When the band of the antisymmetric Si-C stretch of CH3 bonded to Si (mixed with the rock of CH3 bonded to Si; 3 modes per cell) on (101) face of α-cristobalite SiO₂ bearing 2.4 –OSi(CH3)3 and 2.4 –OH groups per square nanometer (A_cell = 1.6 nm²) is calculated with PBEsol (remark: not checked against measurements; one of several forms of this termination; less sure, as it couples to atoms that were held), the surface-normal component of the infrared intensity per cell is 0.8 km/mol.